Calculated properties

r2SCAN+SOC + Boltzmann transport with a constant relaxation time predicts that tetragonal Pb3 Sr2 [P4/mbm] (structure optimized with r2SCAN) (remark: the same calculation in r2SCAN missed its lab check on Hall coefficients for a constant mean free path) has a weak-field ordinary Hall coefficient at 295 K with the magnetic field along the a axis of -1.96 ×10⁻¹⁰ m³/C, an ordinary weak-field Hall coefficient at 295 K with the field along the c axis (negative for electron-like carriers) of 11.2 ×10⁻¹⁰ m³/C and a directional mean of the ordinary Hall coefficient for ωcτ ≪ 1 at 295 K (RH < 0 for electrons) of 2.41 ×10⁻¹⁰ m³/C.
ωB97M-V//PBE0-D3(BJ) predicts that the gas-phase reaction ZrCl3(OiPr) → ZrHCl3 + Me2CO (remark: not checked against measurements; the saddle lies below the separated products; a structure keeps a stray imaginary mode) has a single-step enthalpy barrier at 298 K of 182.0 kJ mol⁻¹, a Δ‡G (one step, 298 K, 1 bar) of 184 kJ mol⁻¹, a Δ‡G (one step, 500 K, 1 bar) of 185 kJ mol⁻¹ and a Δ‡G (one step, 700 K, 1 bar) of 187 kJ mol⁻¹.
r2SCAN+rVV10 gives a lone Rh atom on free-standing graphene with a divacancy edge-decorated by one H per rim atom (4 rim atoms) (transition-state structure for through-plane migration across the sheet) a deformation energy of the sheet of 1.72 eV.
ωB97M-V//ωB97X-D3(BJ) gives the gas-phase dissociation SiEt2⁺ → SiEt + C2H5⁺ (remark: not checked against measurements) a fragmentation energy at 0 K of 3.49 eV.
optB88-vdW on rev-vdW-DF2 geometries gives an ordered monolayer of the carboxylic acid C19H38O2 (R-COOH → RCOO* + ½ H2, R = octadecyl) on bare Cu(100) (5.26 molecules per nm², 2 per cell) (remark: not checked against measurements) an energy of reaction per attached molecule starting from the unfunctionalised substrate and the gas (negative if downhill) of -3.19 eV.
DFT (r2SCAN) gives the 14 O atoms (those within 4 Å of the defect) at an O vacancy (charge 0; the missing O was bonded to 1 In, 1 Ga and 1 Zn; nearest metals Ga at 1.6 Å, Zn at 1.8 Å, In at 2.0 Å, Zn at 3.4 Å and Ga at 3.5 Å) in amorphous In-Ga-Zn-O (In:Ga:Zn = 1:2:1) (remark: not checked against measurements; a learned potential made the glass) an average initial-state O 1s BE shift vs. the same atoms in the defect-free cell of 0.01 eV.
hybrid DFT (HSE06) gives low-density amorphous InGaZnO4 (mass density 4.75 g/cm³) containing an O_i defect (at a site where it rests at charge 0 as a peroxide ion, with O bonded to Ga at 1.90 Å, In at 2.28 Å, and O bonded to Zn at 2.15 Å, In at 2.25 Å, In at 2.26 Å, Fermi level at the conduction band minimum, against ½O2) (remark: a learned potential made the glass; not checked against measurements, and a related check on crystals missed; one site in one model; includes a lasting rearrangement of the glass) an E^f (q = -2) of -1.36 eV.
r2SCAN+rVV10 gives (cyclopentadienyl)trimethoxohafnium adsorbed on amorphous WO3 surface bearing 4.1 OH groups per square nanometer, a model of the native oxide on W metal (A = 1.46 nm² per cell) (remark: not checked against measurements; a structure isn't fully relaxed; one patch of a glass that a learned potential made; the adsorbed molecule has a nearly broken bond) a molecular adsorption energy, E(surface + molecule) − E(surface) − E(molecule) of -2.02 eV.
HSE06 (partly with r2SCAN force constants) + T-matrix and Boltzmann transport predicts that the W_i defect in diamond (C) (neutral defects, 1 × 10²⁰ cm⁻³, 300 K, RTA) (remark: the same calculation in r2SCAN missed its lab check; from a small supercell, whose images affect the defect strongly) has a phonon frequency at 50% cumulative lattice thermal conductivity of 12 THz and a phonon MFP Λ at κ_cum/κL = 50% of 120 nm.
r2SCAN+rVV10 gives a shorted FeCAP made of (001)-oriented Pca21 Hf0.5Zr0.5O2 and (111)-oriented, titanium-terminated TiN electrodes (8 cation planes thick, ordered alloy, rock-salt TiN strained to fit the film, abrupt single-domain model, polarization counted from cubic fluorite, with 1/6 O removed for each outermost cation at its top interface) (remark: not checked against measurements) a Eup − E_down per unit area of 0.11 J m⁻² and a top-contact voltage for zero energy difference between opposite polarizations, to linear order of -0.12 V.
rev-vdW-DF2 on r2SCAN+rVV10 geometries gives one H2 molecule in glassy MgSiO3 (one cell's bottleneck, ring atoms: 2 Mg + 2 Si + 4 O, center to nearest atom of undisturbed glass: 1.8 Å, shortest contact: H–Mg 1.86 Å) (remark: not checked against measurements; a learned potential made the glass; a lower path may be missing) a permeation barrier (highest point on the lowest-barrier path through the glass, relative to the free gas) of 1.53 eV and an energy barrier for diffusion along the easiest path through the glass (highest point minus lowest-energy site) of 1.61 eV.
transition-state theory with Eckart tunneling on CCSD(T)//ωB97X-D3(BJ) gives the gas-phase reaction between SiH2Cl2 and SiCl2 yielding the insertion product SiHCl2SiHCl2 (remark: the same calculation in ωB97M-V missed its lab check on rates; may be far slower at low pressure) a decadic logarithm of the reaction rate constant in cm³ per molecule per second at 100 °C in the high-pressure limit of -25.1, a decadic logarithm of the reaction rate constant in cm³ per molecule per second at 200 °C in the high-pressure limit of -22.9, a decadic logarithm of the reaction rate constant in cm³ per molecule per second at 300 °C in the high-pressure limit of -21.3 and a decadic logarithm of the reaction rate constant in cm³ per molecule per second at 400 °C in the high-pressure limit of -20.3.
r2SCAN+rVV10 gives polar orthorhombic (Pca21) Hf0.5Zr0.5O2 with Sn on 6.25% of the cation sites (stress-free, one quasi-random Hf15Zr15Sn2O64 cell) an effective CN of Sn of 6.5, an average bond distance of Sn to its bonded neighbors of 2.115 Å, an effective CN of Hf of 6.8, an average bond distance of Hf to its bonded neighbors of 2.132 Å, an effective CN of Zr of 6.8 and an average bond distance of Zr to its bonded neighbors of 2.145 Å.
PBEsol + a Boltzmann size-effect model predicts that rhombohedral La1 Ni2 Si1 [R-3m] (grain-boundary-free, perfectly rough surfaces (p = 0), orientationally averaged) (remark: not checked against measurements; its bulk resistivity comes from a calculation that missed its lab check) has a ρ(295 K) of a square wire, w = h = 5 nm of 53.2 micro-ohm cm, a ρ(295 K) of a square wire, w = h = 10 nm of 38.5 micro-ohm cm, a ρ(295 K) of a square wire, w = h = 20 nm of 31.3 micro-ohm cm and a ρ(295 K) of a square wire, w = h = 50 nm of 27.1 micro-ohm cm.
DFT (PBEsol) gives interstitial O diffusion in β-Si3N4 (path: the lowest for long-range travel along one line, charge -2) (remark: a rival form or path lies close; not checked against measurements) a ΔVm (> 0 if the migration barrier rises under compression) of -2.1 Å³, a dE_m/dε for in-plane biaxial strain, (001) plane (ε > 0 in tension) of 99 meV/%, a (∂Em/∂ε)_min over orientations, uniaxial stress along [100], tension positive of -24 meV/% and a maximum strain derivative of the migration barrier over orientations, uniaxial stress along [100] (tensile strain positive) of 60 meV/%.
ωB97M-V//ωB97X-D3(BJ) gives the gas-phase dissociation AlCl2(OMe)⁺ → AlCl2 + OCH3⁺ (rearranged) (remark: not checked against measurements) a fragmentation energy at 0 K of 1.75 eV.
ωB97M-V//ωB97X-D3(BJ) gives the gas-phase ion-pair formation e⁻ + WOCl4(AsH3) → WOCl4⁻ + AsH3⁺ + e⁻ (remark: not checked against measurements; far from the other functionals) a thermodynamic threshold energy at 0 K of 6.19 eV.
PBE0-D3(BJ)//ωB97X-D3(BJ) gives bond scission in a free Zr(NH2)4 molecule to form Zr(NH2)3 and NH2 (remark: not checked against measurements) a dissociation energy at 0 K of 4.10 eV.
scalar-relativistic r2SCAN gives an isolated pair of neutral Kr and Xe atoms (lowest electronic state found, classical scattering by the repulsive part of the potential, Kr striking Xe at rest, by laboratory energy) (remark: this method missed its lab check on noble gases' repulsion below 80 eV) a Sn(E = 164 eV) of 471 eV Å², a Sn(E = 491 eV) of 825 eV Å², a Sn(E = 1638 eV) of 1450 eV Å² and a Sn(E = 4915 eV) of 2270 eV Å².
rev-vdW-DF2 predicts that N2H4* → NH2NH* + H* on Ru(10-11) has a stretched N-H bond length in the TS geometry (bond breaking) of 1.46 Å, a rigid-slab imaginary frequency at the first-order saddle point, given as a positive number of 1242 cm⁻¹, a Bader charge on the adsorbate in the transition state (net) of -0.15 e and a ZPE correction to the forward barrier of -0.22 eV.
PBE0-D3(BJ) gives the gas-phase reaction Zr(NH2)(NMe2)3 → Zr(NMe2)3 + NH2 (remark: not checked against measurements) a bond dissociation enthalpy at 298 K of 403.0 kJ mol⁻¹ and a reaction entropy at 298 K and 1 bar of 139 J/(mol K).
ωB97X-D3(BJ) predicts that the product complex of the gas-phase reaction Ru(EtCp)(dmpd) + Si(NH2)4 → Ru(NHSi(NH2)3)(dmpd) + EtCpH (singlet; second reactant: a molecular model of an amino group; surface modeled: silicon nitride; EtCpH: 1-ethylcyclopentadiene, dmpd: 2,4-dimethylpentadienyl) has a r(H–C) for the bond made in the reaction of 1.10 Å and a Mayer bond order of the new H–C bond made by the reaction of 0.89.
hybrid DFT (HSE06) predicts that platinum atom replacing sulfur in a free-standing 2H-MoS2 monolayer has a stable defect charge q (EF = midgap) of 0.00 e and an only stable defect charge of 0.00 e.
vdW-DF2 predicts that MoCl5 on unpassivated RuO2(110) (associative (non-dissociative) adsorption at 0.85 nm⁻²) (remark: at best metastable, as a reacted form is lower in r2SCAN+rVV10) has a shortest Cl_ads–Ru_surf bond distance of 2.50 Å.